Calculated properties

According to ωB97M-V/SMD//B3LYP-D4 with no outer waters, the monoanion [Cu(CH2N5)(OH)]⁻ in water solution (linear, singlet, ligand bound by 1 ring N; ligand, in any protonation state: 5-aminotetrazolate) has a Wiberg bond order of the Cu–N(ring) bond of 0.30 and a Cu-OH bond order (Wiberg) of 0.29.
According to ωB97M-V/SMD//B3LYP-D4 with no outer waters, the aqueous [Cu(C7H6N2)(OH)(H2O)4]⁺ ion (octahedral, doublet, ligand bound by 1 ring N, protonated at ring N; ligand, in any protonation state: benzimidazole) has a Wiberg bond order of the Cu–N(ring) bond of 0.23, a Cu-OH bond order (Wiberg) of 0.34, a WBI_min(Cu–OH2) of 0.08 and a largest Wiberg index between copper and any aqua ligand of 0.10.
At the ωB97M-V/SMD//B3LYP-D4 with no outer waters level, the aqueous [Cu(C3H4N2)2]⁺ ion (linear, singlet, ligand bound by 2 ring N, protonated at ring N ×2; ligand, in any protonation state: pyrazole) shows a Wiberg bond order of the Cu–N(ring) bond of 0.28.
According to ωB97M-V/SMD//B3LYP-D4 with no outer waters, [Cu(CH2N5)(OH)(H2O)3] (solvent: water) (square pyramidal, doublet, ligand bound by 1 ring N; ligand, in any protonation state: 5-aminotetrazolate) has a Wiberg bond order of the Cu–N(ring) bond of 0.24, a Cu-OH bond order (Wiberg) of 0.34, a WBI_min(Cu–OH2) of 0.06 and a largest Wiberg index between copper and any aqua ligand of 0.15.
At the ωB97M-V/SMD//B3LYP-D4 with no outer waters level, aqueous [Cu(C2H4N4)(H2O)2]⁺ (T-shaped, singlet, ligand bound by 1 ring N, protonated at ring N; ligand, in any protonation state: 3-amino-1,2,4-triazole) shows a Wiberg bond order of the Cu–N(ring) bond of 0.28, a WBI_min(Cu–OH2) of 0.05 and a largest Wiberg index between copper and any aqua ligand of 0.17.
According to ωB97M-V/SMD//B3LYP-D4 with no outer waters, aqueous [Cu(C2H2N3)(H2O)4]⁺ (square pyramidal, doublet, ligand bound by 1 ring N; ligand, in any protonation state: 1,2,3-triazole) has a Wiberg bond order of the Cu–N(ring) bond of 0.31, a WBI_min(Cu–OH2) of 0.07 and a largest Wiberg index between copper and any aqua ligand of 0.17.